First-principles data

r²SCAN+rVV10 gives Rb₃ErTm₂Te₆ [#12] a hole mass (along a) of 0.37 m_e, a hole mass (along b) of 0.37 m_e and a hole mass (normal to the ab plane) of 2.7 m_e. r2SCAN predicts that Nb₄Mo₂Ga₃C₃ [#15] has a field gradient Vzz (Mo) of -1.20 ×10²¹ V/m², a field gradient's asymmetry (Mo) of 0.41, a quadrupole coupling size (Mo) of 0.637 MHz and a highest NQR line (Mo) of 0.185 MHz. r2SCAN predicts that Pd₅InSe [#123] has a field gradient Vzz (In) of -1.32 ×10²¹ V/m², a field gradient's asymmetry (In) of 0.00, a quadrupole coupling size (In) of 24.7 MHz, a highest NQR line (In) of 4.11 MHz, a field gradient Vzz (Se) of 3.52 ×10²¹ V/m² and a field gradient's asymmetry (Se) of 0.00. r2SCAN gives NiCoVS₄ [#74] a net magnetic moment of 0.22 μB/atom.